DFT results

beta-MoSi2 (P6222), Sb on Si's site by DFT (r2SCAN) (remark: may be far off, from a poor partition) -> net atomic charge of Sb from Bader analysis, defect charge state +1 -0.06 e
cubic BN, Sb replacing B by DFT (r2SCAN) -> net atomic charge of Sb from Bader analysis, defect charge state +2 2.64 e, net atomic charge of Sb from Bader analysis, defect charge state +1 2.23 e, net atomic charge of Sb from Bader analysis, defect charge state 0 1.92 e
zinc-blende Ge0.5Si0.5, Sb replacing Ge by DFT (r2SCAN) -> net atomic charge of Sb from Bader analysis, defect charge state +1 -0.35 e
zinc-blende CdS (F-43m), Sb on S's site by DFT (r2SCAN) (remark: this charge state isn't settled) -> net atomic charge of Sb from Bader analysis, defect charge state +1 -0.17 e